First-principles data

Formula	Symmetry	Case	Functional	Remark	Substitution energy [eV]
tin germanide (SnGe15)	Cm	B_Ge defect (site 9 of 15), site fraction 1/30	PET-OMat-S (machine-learned potential)	-	1.03
GeSi2	P1	Sb_Ge defect (next to 1 Ge and 3 Si), site fraction 1/8	DFT (r2SCAN)	doubtful: it includes the strain energy of another functional's geometry	1.07
Ga2Al2As3Sb	Pmm2	Te_Sb defect, site fraction 1/4	revPBE	doubtful: it includes the strain energy of another functional's geometry	0.24
CsI	Fm-3m	Cl substituting for I, 1 in 16	SevenNet-l3i5 (machine-learned potential)	-	-0.59
Mg2SnPCl3	P4/mmm	Al_Sn defect, site fraction 1/4	PET-MAD-S 1.6 (machine-learned potential)	-	-1.22
In2AlGaP2As2	Fmm2	Pb_Al defect, site fraction 1/4	r²SCAN+rVV10	doubtful: it includes the strain energy of another functional's geometry	2.20
intermetallic GaAl2	P-3m1	Ge_Ga defect, site fraction 1/9	DFT-PBEsol	doubtful	0.11
Mg3Zn5O8	P3m1	Al substituting for Zn (site 5 of 5), 1 in 15	DFT-PBE	doubtful: it includes the strain energy of another functional's geometry	-2.15
intermetallic AgAl5	C2/m	Pd_Ag defect, site fraction 1/6	PET-OMAD-S (machine-learned potential)	-	-1.50
BAlP2	P-4m2	Zn_Al defect, site fraction 1/8	DFT-PBEsol	-	0.73
MgCdZn4O6	P1	Ga substituting for Zn (site 4 of 4), 1 in 8	DFT-PBEsol	-	-0.32
tantalum molybdenum selenide (TaMoSe4)	P-6m2	In_Mo defect, site fraction 1/4	rev-vdW-DF2	-	3.92
cobalt nickel silicide (Co3NiSi4)	R3	Au_Ni defect, site fraction 1/4	DFT-PBE	-	2.80
ε-CoSi	-	As_Si defect, site fraction 1/16	MACE-MPA-0 (machine-learned potential)	-	1.48
gamma-CuBr	F-43m	Ni substituting for Cu, 1 in 16	optB88-vdW	doubtful: it includes the strain energy of another functional's geometry	1.22
bismuth ruthenium scandium oxide (Bi2RuScO6)	R3	Sn_Bi defect (site 1 of 2), site fraction 1/6	DFT-PBEsol	-	-0.25
intermetallic LaPd2In	P63/mmc	Pb_In defect, site fraction 1/8	DFT-PBEsol	-	0.43
famatinite-type Cu3AsSe4	-	Sn_As defect, site fraction 1/4	DFT-PBE	doubtful: it includes the strain energy of another functional's geometry	-1.17
strontium lead titanium oxide (SrPbTi2O6)	I4mm	Ga_Pb defect, site fraction 1/4	PET-OMat-S (machine-learned potential)	-	0.70
indium aluminum oxide (InAlO3)	R3c	Zn_In defect, site fraction 1/8	PW91	doubtful: it includes the strain energy of another functional's geometry	1.91
AlB2-type VB2	P6/mmm	C_B defect, site fraction 1/16	DFT (LDA)	doubtful: it includes the strain energy of another functional's geometry	2.05
InGaPAs	P3m1	Pb_In defect (next to 3 As and 1 P), site fraction 1/8	DFT-PBEsol	doubtful	1.22
Ga2AsSb	P3m1	P_As defect (site 3 of 3), site fraction 1/9	DFT-PBEsol	doubtful	0.00
gallium aluminum antimonide (GaAlSb2)	Cm	Hg_Al defect, (11-20)-oriented, in-plane biaxial strain of -1.5%, 1 of 8 sites doped	PW91	doubtful: it includes the strain energy of another functional's geometry	1.00